a gallium vacancy near the interface of HfO2 with the (0001) surface of GaN (3.5 Å into GaN from interface 1, Ga-face GaN (0001) / HfO2, 4-fold N coordination) was studied in HSE06 (remark: one site in one model), where its net spin moment of the cell at charge -2 equals 1 Bohr magnetons, its minimum nitrogen–nitrogen separation across the vacancy in the -2 charge state equals 3.38 Å and its largest atomic Hirshfeld spin population, on N, charge state -2 equals 0.74 Bohr magnetons.